DFT results

| crystal | symmetry | case | theory | DOS near E$_F$ (about ±0.2 eV) [states/eV per atom] |
|---|---|---|---|---|
| Al1 Ir2 W1 | - | (110) film, about 10 Å thick, with Cu for the outermost Al | DFT-HSE06 | 0.387 |
| In1 Rh5 Ta4(1 1 0) surface | #123 | 6.1 Å film | WC | 0.804 |
| Ni1 Sc3 Zn2 | #65 | - | DFT-HSE06 | 0.541 |
| Au2 Ca1 Si2(1 0 0) surface | #139 | 12.9 Å film | DFT-PBEsol | 0.395 |